Calculated properties

Q: What does GGA-PBEsol give for P on Si's site in 4H-SiC in P63mc (4H polytype, quasi-cubic (k) Si site, charge +1)?
A: The d_P–C (4 nearest C) is 1.82 angstrom and the stretching force constant between phosphorus and each of its 4 nearest carbon atoms is 10.3 eV/Å².

Q: What does transition-state theory on optB88-vdW//r²SCAN+rVV10 give for H2 adsorbed on a full inhibitor layer of butylphosphonic acid (bound by BuPO3H2 + OH* → PC4H10O3* + H2O; 3.3 per nm²) on amorphous HfO2 with 6.7 OH per nm² (1.19 nm² cell, gas at 10 Pa) (remark: r2SCAN+rVV10 missed its lab check on layers' densities and losses; one patch of a glass that a learned potential made)?
A: The log10(equilibrium coverage) of the molecularly adsorbed species at 250 °C, as a fraction of sites and with reactions neglected is -6.4.